First-principles data

SevenNet-0 (machine-learned potential) gives Y4CuAg3Sn2 in Cm an average volume per atom of 23 Å3/atom.
HSE06 predicts that Ti₃CuAl₂ in #123 has an average volume per atom of 15 Å3/atom.
HSE06 predicts that ZnGeAs₂ in #33 has a unit cell dimension a of 6.899 Å, a b-axis length of 8.025 Å, a unit-cell parameter c of 6.589 Å, a mass per unit volume of 5.242 g/cc, an average nearest-neighbor distance of 2.437 Å and an avg. distance from Zn to its 4 NNs of 2.473 Å. Measurements on ZnGeAs2 (chalcopyrite, I-42d) find a density of 5.32 g/cm³.
mTASK gives CsLi₂P in #59 (remark: doubtful) a harmonic mean of the directional hole effective masses of 0.738 m₀.
WC predicts that ZrNb₅C₆ in #123 (remark: doubtful: it includes the strain energy of another functional's geometry) has a ΔEf of -0.7 eV/atom.
PBEsol gives Ga3Al2BN6 in P3m1 an elastic constant C13 of 94.14 GPa, an elastic constant C33 of 479.8 GPa, an elastic constant C44 of 94.41 GPa, a Poisson's ratio νH in the Hill approximation of 0.348, an empirical Vickers hardness estimate of 10.54 GPa and a longitudinal wave speed cL in a polycrystal of 7.852 km/s.
HSE06 predicts that TiAuZnIn in F-43m (remark: doubtful: it includes the strain energy of another functional's geometry) has a ΔEf of -0.1 eV/atom.
r2SCAN predicts that ZrTaRu₂ in #123 has an electronic density of states near the Fermi level (within about 0.2 eV) of 0.775 states/eV per atom, an average Fermi velocity of 3.976 10⁵ m/s, a direction-averaged Drude plasma frequency of 5.380 eV, an intraband plasma frequency ωp (E ∥ ab) of 4.874 eV, an intraband plasma energy for polarisation parallel to the c axis of 6.271 eV and a direction-averaged ρλ of 9.604 10⁻¹⁶ Ω m².